Computed values

- α-germanium monoselenide in Pnma, Ta replacing Ge (Ta_Ge): HSE06 closest tantalum–selenium distance, charge state 0 2.61 angstrom, displacement of Ta from the lattice site in charge state 0 0.86 angstrom, closest tantalum–selenium distance, charge state -1 2.57 angstrom, displacement of Ta from the lattice site in charge state -1 0.86 angstrom, closest tantalum–germanium distance, charge state -2 2.54 angstrom, displacement of Ta from the lattice site in charge state -2 0.92 angstrom